When a neutral Ni vacancy in BaNiCu2 (R3m) (32-atom cell, from the pure elements) is calculated with MACE-MPA-0 (machine-learned potential), the defect formation energy is 0.49 eV.
We ran TM on a substitutional protactinium impurity at the uranium site in UYO₄ (I4₁/amd) (substitution level 1/4) and found that its net spin moment of the cell is 3 μB and its largest spin moment on one atom is 1.107 μB.
We ran LDA on Ag3Cu (P4/nmm) and found that its density of states within about 0.2 eV of the Fermi level is 0.278 states/eV per atom.
When the (11-20) surface of LiCrSe2 (P-3m1) (10.9 Å film) is calculated with HISS, the largest spin moment on one atom is 3.216 μB.
We ran r²SCAN on a neutral silicon vacancy (site 3 of 4) in Ge₅Si₄C (Cm) (simulation box of 30 atoms) and found that its density of states within about 0.4 eV of the Fermi level is 0.260 states/eV per atom.
We ran DD-RSH-CAM on a neutral beryllium-on-arsenic antisite in BeK₄As₂ (R-3m) (simulation box of 49 atoms) and found that its computed widest gap near the Fermi level is 1.542 eV, its computed gap between filled and empty levels is 1.542 eV, its net spin moment of the cell is 3 μB and its largest spin moment on one atom is 0.418 μB.
We ran r²SCAN+rVV10 on Ga₂Cu₂NiPdZr₂ (P-4m2) and found that its density of states within about 0.4 eV of the Fermi level is 0.388 states/eV per atom.
We ran HSE06 on a sheet of HfSn₂F₈ and found that its computed widest gap near the Fermi level is 5.860 eV and its computed gap between filled and empty levels is 5.860 eV.